Computed values

Formula	Symmetry	System	Method	Remark	Result
magnesia (MgO)	-	Mg-site B next to Mg-site Ti, charge +1, spin 1, about C1 symmetry, nucleus: Mg with 5 O at 2.01 to 2.10 Å, 3.05 Å from the atom with the most spin	HSE06	the isotropic part lacks core polarization	isotropic ²⁵Mg hyperfine coupling a -0.69 MHz; axial ²⁵Mg hyperfine coupling b (A∥ = a + 2b) -0.30 MHz
diamond(100)-(2×1), with one H on each dimer atom	-	etch step (*C)2(*CH)CH + H(g) → (*C)2CH2 + *CH• (H• breaking the C-C dimer bond), 1.01 nm² cell	RPBE//r²SCAN+rVV10	r2SCAN+rVV10 missed its lab check on barriers; semilocal DFT tends to lower or remove radicals' barriers	activation barrier (from the adsorbed state) 1.52 eV; transition-state energy (relative to the separated reactants) 1.60 eV; reverse barrier 2.00 eV; overall barrier (largest rise from any state to a later one) 1.60 eV
single Ti adatom at a close-packed step on the W(110) surface	-	-	r²SCAN+rVV10	the slab's magnetism may be an artefact	distance to the nearest W atom (at the step's foot) 2.56 Å; Bader charge (at the step's foot) 0.97 e; magnitude of its Hirshfeld spin moment (at the step's foot) 0.82 μB
GeSe with an amorphous structure	-	reaction Ge-Ge + H2O → Ge-OH + H-Ge of one molecule with one Ge-Ge bond, at one representative 2.56 Å bond, attacked Ge coordinated to 1 Se and 2 Ge, leaving Ge coordinated to 1 Se and 3 Ge at 98°, 128° and 132° to that bond	PBE0-D3(BJ) on r²SCAN+rVV10 geometries	barely checked against measurements; a learned potential made the glass; other bonds change too; probably about 0.2 eV too low, to judge by coupled cluster on molecules; includes the molecule's move from another atom, where it may react more easily; the attacked bond doesn't fully break	activation barrier (from the molecule's lowest state beside the bond) 1.81 eV
RuTi	#221	Zn diffusing by the vacancy mechanism, substitutional on the Ru site, paired with V_Ru	r2SCAN	not checked against measurements; an upper bound; activation energies built on it missed their lab check	migration barrier (in all three dimensions) 4.21 eV; top of the highest hop in which the guest moves (above the lowest guest-vacancy pair) 3.54 eV
interstitial Ti in amorphous HfO2	-	charge state +3, E_F at midgap, averaged over the lowest-energy site of each cell	r²SCAN+rVV10 on r²SCAN geometries	not checked against measurements; a learned potential made the glass; the glass settled further in some cells	solution energy (against bulk Ti) -2.93 eV; solution energy (against a free Ti atom) -7.81 eV
(-111)-oriented monoclinic HfO2 after surface hydroxylation (2.3 × 10¹⁴ terminal and 2.3 × 10¹⁴ bridging OH groups/cm²)	-	C atom (bonded to H, 2 C and Ru; one of 5 alike) of intact adsorbed RuCpEt(CO)2, adsorbed at a surface density of 0.76 × 10¹⁴ per cm²	PBEsol ΔSCF on r²SCAN+rVV10 geometries	its lab check passed, but had no case like this	core-level C 1s binding energy (from the vacuum level of the adsorbate-free surface, calibrated to one measured line) 290.53 eV
amorphous InGaZnO4 slab bearing 6.9 OH per square nanometer of surface	-	band of the symmetric C-H stretch of CH2 bonded to C and O (3 modes per cell) at the reacting site after the step O-H* + Si(OEt)4 → O-Si(OEt)3* + EtOH, slab model with a cell area of 1.2 nm²	rev-vdW-DF2	not checked against measurements; one small patch, and a learned potential made the glass; the product may have lower forms	infrared intensity (per cell, field normal to the surface) 16 km/mol
the reaction Al(CH3)2Cl* → Al(CH3)2* + Cl* on Al-terminated θ-CuAl2(001) precovered with 2.2 hfac per nm²	-	1.83 nm² cell, hfac: hexafluoroacetylacetonate	rev-vdW-DF2	this method missed its lab check on clean surfaces' barriers; the layer has a lower arrangement that the search missed; the surface itself rearranges; counts from the reactant's rearranged layer; the top may be too high, as its layer is in a higher form than the reactant's; the search may have missed a lower arrangement of the layer; it binds differently on the clean surface; the clean surface's cell may differ in width	energy of the transition state less that on the clean surface, both relative to the gas 0.56 eV
pre-reaction complex of the gas-phase ligand exchange MoF5 + AlH(CH3)2 → MoHF4 + Al(CH3)2F	-	calculated as a doublet	ωB97X-D3(BJ)	-	Mo-F distance (bond that the reaction breaks) 2.21 Å; Mo-F Mayer bond order (bond that the reaction breaks) 0.28; Al-H distance (bond that the reaction breaks) 1.57 Å; Al-H Mayer bond order (bond that the reaction breaks) 0.96; Mo-H distance (bond that the reaction forms) 4.30 Å; Mo-H Mayer bond order (bond that the reaction forms) 0.00
wurtzite AlN	P63mc	O on N's site next to Sc on Al's site, charge 0, spin 1/2, about C1 symmetry, nucleus: Sc with 3 N at 2.02 to 2.13 Å and 1 O at 2.14 Å, part of the defect and with the most spin	PBEsol on HSE06 geometries	not checked against measurements	quadrupole coupling eQVzz/h of ⁴⁵Sc 18.2 MHz
Hf0.5Zr0.5O2:Gd,F (P21/c monoclinic) with 12.5% cation-site Gd and 6.25% anion-site F	-	zero external stress, random alloy modelled by one Hf14Zr14Gd4O60F4 SQS	HSE06 on r²SCAN+rVV10 geometries	not checked against measurements	energy relative to the polar Pca21 phase -55.6 meV per formula unit
amorphous Ga-Zn oxide (Ga:Zn = 5:1)	-	O atom (bonded to 2 Ga and 1 Zn; 1.67 Å from the defect) at interstitial H (charge -1; as a hydroxyl; nearest metals Ga at 2.4 Å, Ga at 2.6 Å, Zn at 2.6 Å, Ga at 2.7 Å and Zn at 2.9 Å)	LAK on r²SCAN geometries	such values missed their lab check; a learned potential made the glass; metals trap two of the electrons; includes a lasting rearrangement of the glass; the sign means little, as η is near 1	quadrupole coupling C_Q of ¹⁷O -3.58 MHz
gaseous RhF4I2	-	-	ωB97M-V//ωB97X-D3(BJ)	a species has a lower, rearranged form	ground-state spin multiplicity 4
β-Si3N4(0001) with 6.0 NH2 and 6.0 NH per nm²	-	band of the bend of NH bonded to two Si (mixed with the wag of NH2 bonded to Si; torsion of NH2 bonded to Si; the lower in wavenumber of 2 such; one mode per cell) at the reacting site after the step Mo(CO)6 → Mo(CO)5* + CO, 1.5 nm² cell	r²SCAN+rVV10	the product may have lower forms; less sure, as it couples to atoms that were held	share of the named motion in the band 42 %
gaseous WO2Et2	-	name: diethyldioxotungsten	G0W0@ωB97X-D3(BJ)//ωB97X-D3(BJ)	not checked against measurements	binding energy of occupied level 7 (counted from the highest, with levels of like energy grouped) 13.4 eV; binding energy of occupied level 8 (counted from the highest, with levels of like energy grouped) 13.7 eV; binding energy of occupied level 9 (counted from the highest, with levels of like energy grouped) 13.9 eV; binding energy of occupied level 10 (counted from the highest, with levels of like energy grouped) 13.9 eV; binding energy of occupied level 11 (counted from the highest, with levels of like energy grouped) 15.3 eV; binding energy of occupied level 12 (counted from the highest, with levels of like energy grouped) 15.8 eV
bare (0001) surface of α-Al2O3	-	Cl atom (in Cl3Si; bonded to Si, and to Al of the surface; one of 2 alike) of the adsorbed product of the step SiCl3* → SiCl2* + Cl* (earlier: Si2Cl6 dissociates at its bond to SiCl3; SiCl3 = trichlorosilyl), adsorbed at a surface density of 0.73 × 10¹⁴ per cm²	HSE06 ΔSCF on r²SCAN+rVV10 geometries	its lab check passed, but had no case like this; the product may have lower forms	core-level Cl 2p3/2 binding energy (from the vacuum level of the adsorbate-free surface, calibrated to one measured line) 204.31 eV
tantalum monocarbide (TaC)	#225	Ta-site Rh	RPBE on r²SCAN geometries	not checked against measurements	solution energy (against bulk Rh and bulk Ta) 3.65 eV
a-In–Ga–Zn–O with cation ratio In:Ga:Zn = 5:1:3	-	O atom (bonded to 2 In and 2 Zn; 2.68 Å from the defect) at an O vacancy holding one H (charge -1; as H on metal; the missing O was bonded to 1 In, 1 Ga and 1 Zn; nearest metals Zn at 1.5 Å, In at 2.1 Å, Ga at 2.5 Å, Zn at 3.3 Å and Zn at 3.4 Å)	HSE06 on r²SCAN geometries	such values missed their lab check; a learned potential made the glass; it may ionize in a larger cell; metals trap two of the electrons, and in HSE06 such forms are almost never as stable as charge +1	quadrupole coupling C_Q of ¹⁷O 2.79 MHz
m-zirconium oxide	-	Zr-site Nb next to an O-site vacancy, charge -2, spin 1/2, on the O site with 4 Zr at a mean 2.21 Å, about C1 symmetry, nucleus: Zr with 6 O at 2.02 to 2.35 Å, 3.13 Å from the atom with the most spin	r²SCAN on HSE06 geometries	-	net spin on the atom (in its Voronoi cell) -0.036 electrons
reaction HI* → H* + I* on Rh(111) precovered with 2.5 Me-amd per nm²	-	1.57 nm² cell, Me-amd: N,N'-dimethylacetamidinate	RPBE//rev-vdW-DF2	any barrier to entering the layer is left out; the saddle is mainly another motion than the bond's breaking	energy of the transition state relative to the gas-phase reactant 0.35 eV
the gas-phase dissociative ionization e⁻ + Y(NH2)(OiPr)2 → Y(NH2)(OiPr) + OiPr⁺ (rearranged) + 2 e⁻	-	-	ωB97M-V//ωB97X-D3(BJ)	not checked against measurements	thermochemical threshold energy at 0 K 10.51 eV
NiAl	Pm-3m	in shear on (112) along [11-1], other stresses relaxed	RPBE	the same calculation in r2SCAN missed its lab check; in r2SCAN an instability sets in before the peak	ideal shear strength (first peak of the true stress) 14.3 GPa
rearranged form of bare C54-TiSi2(001), after adsorbing 7.7 N per nm²	-	reaction NH3(g) → N(surface) + 3/2 H2(g), 1.57 nm² cell	RPBE//r²SCAN+rVV10	not checked against measurements; a rebuilt layer, which a real surface needn't reach	mean reaction energy (from zero up to this coverage) -0.14 eV
TaCp adsorbed on Si-terminated TaSi2(10-12) precovered with 15.7 Si per nm²	-	periodic surface cell of 1.53 square nanometres	RPBE//rev-vdW-DF2	the same calculation in rev-vdW-DF2 missed its lab check on clean surfaces; the layer has a lower arrangement that the search missed; the layer is metastable	formation energy (against Ta(s), CH4(g) and H2(g)) 4.71 eV; change in adsorption energy from the clean surface (positive if weaker) -0.01 eV
indium(III) phosphide (InP)	#216	ordered alloy with Bi substituting for 1 of 8 P atoms, cell formula In8P7Bi, SG F-43m, charge 0	r2SCAN	good to about 1 Å³	volume change per Bi atom (from the pure host) 22.3 Å³
the aqueous equilibrium [Zr(OH)4(H2O)2] + C7H5NO4 ⇌ [Zr(C7H3NO4)(OH)2(H2O)2] + 2 H2O	-	ligand, in any protonation state: dipicolinate	PBE0-D3(BJ)/SMD//B3LYP-D4 with no outer waters	not checked against measurements, and ωB97M-V/SMD's mean absolute error on binding constants is 9.3 log units	log10 of the equilibrium constant at 25 °C 18.5
CHNC(CH3)NC* fragmentation step giving CH3C(N)NC* + CH* on a RuAl(110) slab with an Al/Ru mixed termination	-	-	optB88-vdW//rev-vdW-DF2	the same calculation in rev-vdW-DF2 missed its lab check	activation barrier from the adsorbed reactant 1.13 eV
gallium(III) nitride (GaN)	-	N-site P next to H at an interstitial site, total magnetic moment 1 μB for q = 0 and 0 μB for q = -1, metastable configuration at q = -1	HISS	one charge is never the lowest (negative U); such values missed their lab check	emission width at 0 K (hole capture at charge -1) 0.48 eV
amorphous oxide of In and Zn in the atomic ratio 1:5	-	O atom (bonded to 2 In and 2 Zn at 2.03 to 2.31 Å), defect-free, melt-quenched sample 6	HSE06 on r²SCAN geometries	such values missed their lab check; a learned potential made the glass	quadrupole coupling C_Q of ¹⁷O -2.73 MHz
tantalum hemicarbide (Ta2C)	#164	V_Ta–Cl complex, Cl coordination: 3 Ta + 3 C	r2SCAN	-	shortest Cl-Ta distance 2.45 Å; shortest Cl-C distance 2.83 Å; distance of Cl from the nearest ideal Ta site (a vacated one) 0.84 Å
zinc(II) oxide (ZnO)	-	Zn-site Cu next to Zn-site In, charge +1, spin 1/2, about C1 symmetry, nucleus: In with 4 O at 2.03 to 2.06 Å, part of the defect, 3.39 Å from the atom with the most spin	PBEsol on HSE06 geometries	-	quadrupole coupling eQVzz/h of ¹¹⁵In -66.4 MHz; net spin on the atom (in its Voronoi cell) -0.001 electrons